Calculated properties

Calculations on V_O + 2 H near the a-Al<sub>2</sub>O<sub>3</sub>/a-InGa<sub>3</sub>Zn<sub>2</sub>O<sub>8</sub> interface (0.4 Å into the a-Al<sub>2</sub>O<sub>3</sub> from interface 2) with TASK (remark: one site in one model; includes a wider rearrangement of the stack; the same calculation in HSE06 missed its lab check) yield a +2/0 trap level above the valence band edge of amorphous InGa<sub>3</sub>Zn<sub>2</sub>O<sub>8</sub> of 2.54 eV.
With TASK, we obtain for an O vacancy with added N near the interface of amorphous HfO2 on amorphous InGa3Zn2O8 (1.0 Å into the amorphous HfO2 from interface 1) (remark: one site in one model; includes a wider rearrangement of the stack; the same calculation in HSE06 missed its lab check) a +4/+3 trap level above the valence band edge of amorphous InGa<sub>3</sub>Zn<sub>2</sub>O<sub>8</sub> of 1.17 eV and a +3/-1 trap level above the valence band edge of amorphous InGa<sub>3</sub>Zn<sub>2</sub>O<sub>8</sub> of 1.53 eV.